Q: What does r²SCAN give for Ta2Mo3C2N3 (P-6m2)?
A: The 300 K lattice-scattering resistivity in the basal plane is 24.58 μΩ-cm, the phonon-limited resistivity along the c axis at 300 K is 79.05 μΩ-cm, the electron-phonon mass enhancement parameter λ is 0.380 and the electron MFP at 300 K is 8.318 nm.

Task: estimate the r²SCAN result for ordered Hf0.5Ti0.5Au (#99).
Answer: 300 K lattice-scattering resistivity in the basal plane 14.81 μΩ-cm, phonon-limited resistivity along the c axis at 300 K 28.87 μΩ-cm, electron-phonon mass enhancement parameter λ 0.257 and electron MFP at 300 K 8.596 nm

Q: What does r²SCAN give for PtV3Hf2 (#166)?
A: The 300 K lattice-scattering resistivity in the basal plane is 39.76 μΩ-cm, the phonon-limited resistivity along the c axis at 300 K is 74.35 μΩ-cm, the electron-phonon mass enhancement parameter λ is 0.472 and the electron MFP at 300 K is 3.466 nm.

Task: estimate the r²SCAN result for HfNbCSn (#186).
Answer: 300 K lattice-scattering resistivity in the basal plane 23.95 μΩ-cm, phonon-limited resistivity along the c axis at 300 K 73.97 μΩ-cm, electron-phonon mass enhancement parameter λ 0.673 and electron MFP at 300 K 4.969 nm

Q: What does r²SCAN give for CaLaNi (I4mm)?
A: The 300 K lattice-scattering resistivity in the basal plane is 56.17 μΩ-cm, the phonon-limited resistivity along the c axis at 300 K is 90.09 μΩ-cm, the electron-phonon mass enhancement parameter λ is 0.634 and the electron MFP at 300 K is 2.632 nm.

Task: estimate the r²SCAN result for AgRh2Y3 (#123).
Answer: 300 K lattice-scattering resistivity in the basal plane 12.98 μΩ-cm, phonon-limited resistivity along the c axis at 300 K 15.72 μΩ-cm, electron-phonon mass enhancement parameter λ 0.266 and electron MFP at 300 K 10.39 nm

Task: estimate the r²SCAN result for RhZrTa4 (#123).
Answer: 300 K lattice-scattering resistivity in the basal plane 34.59 μΩ-cm, phonon-limited resistivity along the c axis at 300 K 71.52 μΩ-cm, electron-phonon mass enhancement parameter λ 0.981 and electron MFP at 300 K 2.353 nm

Q: What does r²SCAN give for ordered RuGe0.2Si0.8 (#123)?
A: The 300 K lattice-scattering resistivity in the basal plane is 4.992 μΩ-cm, the phonon-limited resistivity along the c axis at 300 K is 6.010 μΩ-cm, the electron-phonon mass enhancement parameter λ is 0.167 and the electron MFP at 300 K is 36.00 nm.

Q: What does r²SCAN give for Pt5Ba (#191)?
A: The 300 K lattice-scattering resistivity in the basal plane is 22.13 μΩ-cm, the phonon-limited resistivity along the c axis at 300 K is 15.24 μΩ-cm, the electron-phonon mass enhancement parameter λ is 0.295 and the electron MFP at 300 K is 8.060 nm.

Task: estimate the GGA-PBEsol result for TiZrC (R-3m).
Answer: 300 K lattice-scattering resistivity in the basal plane 19.04 μΩ-cm, phonon-limited resistivity along the c axis at 300 K 45.02 μΩ-cm, electron-phonon mass enhancement parameter λ 0.274 and electron MFP at 300 K 7.101 nm

Task: estimate the r²SCAN result for SnAgNi2 (#194).
Answer: 300 K lattice-scattering resistivity in the basal plane 8.399 μΩ-cm, phonon-limited resistivity along the c axis at 300 K 13.82 μΩ-cm, electron-phonon mass enhancement parameter λ 0.323 and electron MFP at 300 K 9.052 nm

Q: What does r²SCAN give for GaTaHfC (#164)?
A: The 300 K lattice-scattering resistivity in the basal plane is 31.97 μΩ-cm, the phonon-limited resistivity along the c axis at 300 K is 44.66 μΩ-cm, the electron-phonon mass enhancement parameter λ is 0.375 and the electron MFP at 300 K is 7.225 nm.

Task: estimate the GGA-PBEsol result for Ga2Ni4TiY (#187) (cell parameters taken from YScNi4Ga2).
Answer: 300 K lattice-scattering resistivity in the basal plane 27.94 μΩ-cm, phonon-limited resistivity along the c axis at 300 K 83.68 μΩ-cm, electron-phonon mass enhancement parameter λ 0.471 and electron MFP at 300 K 3.687 nm

Task: estimate the r²SCAN result for RuCo2NiSi8 (P4/mmm) (+3% biaxial strain in the (001) plane).
Answer: 300 K lattice-scattering resistivity in the basal plane 34.22 μΩ-cm, phonon-limited resistivity along the c axis at 300 K 42.03 μΩ-cm, electron-phonon mass enhancement parameter λ 0.991 and electron MFP at 300 K 4.018 nm

Q: What does GGA-PBEsol give for ZnTaNb6 (#139) (remark: doubtful)?
A: The 300 K lattice-scattering resistivity in the basal plane is 60.28 μΩ-cm, the phonon-limited resistivity along the c axis at 300 K is 97.76 μΩ-cm, the electron-phonon mass enhancement parameter λ is 1.407 and the electron MFP at 300 K is 1.341 nm.

Task: estimate the r²SCAN result for Ag5Pt (#123).
Answer: 300 K lattice-scattering resistivity in the basal plane 2.799 μΩ-cm, phonon-limited resistivity along the c axis at 300 K 3.366 μΩ-cm, electron-phonon mass enhancement parameter λ 0.156 and electron MFP at 300 K 36.51 nm

Task: estimate the r²SCAN result for BaLaCu2Zn2 (P-3m1).
Answer: 300 K lattice-scattering resistivity in the basal plane 25.52 μΩ-cm, phonon-limited resistivity along the c axis at 300 K 69.15 μΩ-cm, electron-phonon mass enhancement parameter λ 0.526 and electron MFP at 300 K 5.029 nm

Q: What does GGA-PBEsol give for InNb2C (#166)?
A: The 300 K lattice-scattering resistivity in the basal plane is 22.30 μΩ-cm, the phonon-limited resistivity along the c axis at 300 K is 22.32 μΩ-cm, the electron-phonon mass enhancement parameter λ is 0.419 and the electron MFP at 300 K is 6.657 nm.

Task: estimate the r²SCAN result for Sn3AuBa (#107).
Answer: 300 K lattice-scattering resistivity in the basal plane 14.64 μΩ-cm, phonon-limited resistivity along the c axis at 300 K 79.45 μΩ-cm, electron-phonon mass enhancement parameter λ 0.312 and electron MFP at 300 K 12.80 nm

Q: What does r²SCAN give for ZnW4GeC2 (#187)?
A: The 300 K lattice-scattering resistivity in the basal plane is 27.82 μΩ-cm, the phonon-limited resistivity along the c axis at 300 K is 252.0 μΩ-cm, the electron-phonon mass enhancement parameter λ is 0.905 and the electron MFP at 300 K is 3.145 nm.

Q: What does GGA-PBEsol give for L10 AgPd (P4/mmm) (1 + 1 superlattice)?
A: The 300 K lattice-scattering resistivity in the basal plane is 2.167 μΩ-cm, the phonon-limited resistivity along the c axis at 300 K is 2.204 μΩ-cm, the electron-phonon mass enhancement parameter λ is 0.109 and the electron MFP at 300 K is 47.57 nm.

Q: What does GGA-PBEsol give for Rh (#166)?
A: The 300 K lattice-scattering resistivity in the basal plane is 8.456 μΩ-cm, the phonon-limited resistivity along the c axis at 300 K is 8.672 μΩ-cm, the electron-phonon mass enhancement parameter λ is 0.474 and the electron MFP at 300 K is 5.566 nm.
When Rh (Fm-3m) is measured, the resistivity is 4.33 μΩ cm (273 K) and the electron–phonon coupling constant is 0.27 (empirical, from tunnelling, Tc and specific heat). When Rh (fcc, Fm-3m) is measured, the resistivity is 4.3 μΩ cm (273 K).

Task: estimate the GGA-PBEsol result for Au3Ag (P-6m2).
Answer: 300 K lattice-scattering resistivity in the basal plane 2.715 μΩ-cm, phonon-limited resistivity along the c axis at 300 K 4.003 μΩ-cm, electron-phonon mass enhancement parameter λ 0.199 and electron MFP at 300 K 29.98 nm

Q: What does r²SCAN give for SnHfSc (#129)?
A: The 300 K lattice-scattering resistivity in the basal plane is 29.63 μΩ-cm, the phonon-limited resistivity along the c axis at 300 K is 97.61 μΩ-cm, the electron-phonon mass enhancement parameter λ is 0.257 and the electron MFP at 300 K is 6.904 nm.

Task: estimate the r²SCAN result for MoNbSi2 (#156) (cell parameters taken from NbMoAs2) (remark: doubtful).
Answer: 300 K lattice-scattering resistivity in the basal plane 76.60 μΩ-cm, phonon-limited resistivity along the c axis at 300 K 200.7 μΩ-cm, electron-phonon mass enhancement parameter λ 0.368 and electron MFP at 300 K 3.610 nm

Task: estimate the r²SCAN result for Pt3Ir (#139).
Answer: 300 K lattice-scattering resistivity in the basal plane 12.72 μΩ-cm, phonon-limited resistivity along the c axis at 300 K 21.02 μΩ-cm, electron-phonon mass enhancement parameter λ 0.586 and electron MFP at 300 K 4.204 nm

Q: What does r²SCAN give for Zn4Rh2La (#139)?
A: The 300 K lattice-scattering resistivity in the basal plane is 25.46 μΩ-cm, the phonon-limited resistivity along the c axis at 300 K is 50.65 μΩ-cm, the electron-phonon mass enhancement parameter λ is 0.479 and the electron MFP at 300 K is 5.357 nm.

Q: What does r²SCAN give for Al3Pd2Y (#191) (cell parameters taken from YCu2Al3)?
A: The 300 K lattice-scattering resistivity in the basal plane is 16.27 μΩ-cm, the phonon-limited resistivity along the c axis at 300 K is 10.20 μΩ-cm, the electron-phonon mass enhancement parameter λ is 0.410 and the electron MFP at 300 K is 10.17 nm.

Q: What does r²SCAN give for AlTaZrC (#186) (cell parameters taken from TiTaAlC)?
A: The 300 K lattice-scattering resistivity in the basal plane is 12.53 μΩ-cm, the phonon-limited resistivity along the c axis at 300 K is 15.73 μΩ-cm, the electron-phonon mass enhancement parameter λ is 0.232 and the electron MFP at 300 K is 13.40 nm.

Task: estimate the GGA-PBEsol result for AlB2-type YB2 (#191).
Answer: 300 K lattice-scattering resistivity in the basal plane 11.94 μΩ-cm, phonon-limited resistivity along the c axis at 300 K 14.42 μΩ-cm, electron-phonon mass enhancement parameter λ 0.375 and electron MFP at 300 K 10.18 nm
When YB2 (P6/mmm) is measured, the resistivity is 39 μΩ cm (AlB2 type, single crystal, in the basal plane) and the resistivity is 39 μΩ cm (298 K).

Task: estimate the r²SCAN result for Zn2CuNb (#123).
Answer: 300 K lattice-scattering resistivity in the basal plane 7.706 μΩ-cm, phonon-limited resistivity along the c axis at 300 K 15.14 μΩ-cm, electron-phonon mass enhancement parameter λ 0.297 and electron MFP at 300 K 12.03 nm

Q: What does r²SCAN give for CuLaAg (#129) (cell parameters taken from MgLaCu)?
A: The 300 K lattice-scattering resistivity in the basal plane is 34.74 μΩ-cm, the phonon-limited resistivity along the c axis at 300 K is 91.79 μΩ-cm, the electron-phonon mass enhancement parameter λ is 0.628 and the electron MFP at 300 K is 3.354 nm.